compound	space group	method	result
GaCu3	Imm2	r2SCAN meta-GGA	V_zz(Ga) 2.76 ×10²¹ V/m²; EFG asymmetry parameter η at the Ga site 0.08; magnitude of the Ga quadrupole coupling constant 11.4 MHz; highest nuclear quadrupole resonance frequency of gallium 5.71 MHz
Ruddlesden-Popper Ba2ZrO4	I4/mmm	r2SCAN meta-GGA	V_zz(Ba) -7.34 ×10²¹ V/m²; EFG asymmetry parameter η at the Ba site 0.00; magnitude of the Ba quadrupole coupling constant 41.9 MHz; highest nuclear quadrupole resonance frequency of barium 21.0 MHz; V_zz(Zr) -1.47 ×10²¹ V/m²; EFG asymmetry parameter η at the Zr site 0.00
Cu3KS2	C2/m	r2SCAN meta-GGA	V_zz(K) -1.42 ×10²¹ V/m²; EFG asymmetry parameter η at the K site 0.21; magnitude of the K quadrupole coupling constant 2.06 MHz; highest nuclear quadrupole resonance frequency of potassium 1.04 MHz
AgMg2GeTe4	I-42m	r2SCAN+rVV10	V_zz(Ag) 1.92 ×10²¹ V/m²; EFG asymmetry parameter η at the Ag site 0.00; V_zz(Mg) 0.16 ×10²¹ V/m²; EFG asymmetry parameter η at the Mg site 0.00; magnitude of the Mg quadrupole coupling constant 0.792 MHz; highest nuclear quadrupole resonance frequency of magnesium 0.238 MHz
Li3AlB2O6	P-1	r2SCAN meta-GGA	V_zz(Al) -1.78 ×10²¹ V/m²; EFG asymmetry parameter η at the Al site 0.71; magnitude of the Al quadrupole coupling constant 6.30 MHz; highest nuclear quadrupole resonance frequency of aluminum 1.75 MHz
ZnH2S2O8	P21/c	r2SCAN meta-GGA	V_zz(Zn) 2.23 ×10²¹ V/m²; EFG asymmetry parameter η at the Zn site 0.34; magnitude of the Zn quadrupole coupling constant 6.57 MHz; highest nuclear quadrupole resonance frequency of zinc 1.93 MHz; V_zz(H) 3.00 ×10²¹ V/m²; EFG asymmetry parameter η at the H site 0.17
La5YMg2	I4/mmm	r2SCAN meta-GGA	V_zz(Y) -4.69 ×10²¹ V/m²; EFG asymmetry parameter η at the Y site 0.00; V_zz(Mg) 0.19 ×10²¹ V/m²; EFG asymmetry parameter η at the Mg site 0.01; magnitude of the Mg quadrupole coupling constant 0.920 MHz; highest nuclear quadrupole resonance frequency of magnesium 0.276 MHz
SrPb2MnCl8	P2/m	r2SCAN+U+rVV10	V_zz(Mn) 0.58 ×10²¹ V/m²; EFG asymmetry parameter η at the Mn site 0.50; magnitude of the Mn quadrupole coupling constant 4.65 MHz; highest nuclear quadrupole resonance frequency of manganese 1.34 MHz